Formula & Symmetry & Case & Functional & Atomic volume [Å³/atom] \\
\hline
rhombohedral Ge6PbSn & R3m & - & LDA & 26 \\
Mo3WN2 & Pmm2 & +1% uniaxial strain along [001] & r2SCAN+SOC & 12 \\
cubic intermetallic CuSnBi & F-43m & 3 GPa & PBEsol & 23 \\
tetragonal AsB2N & P-4m2 & (001) biaxial strain, ε = +0.5% & r2SCAN+D3(BJ)-ATM & 10 \\
rhombohedral boron monosulfide & - & - & rev-vdW-DF2 & 14 \\
KSrHf2O6 & P4/mmm & - & optB88-vdW+U & 14 \\
cubic Mg3NSb & Pm-3m & 4 GPa & PBEsol & 16 \\
tetragonal intermetallic SrMg2PtCd & I4mm & - & r²SCAN & 24 \\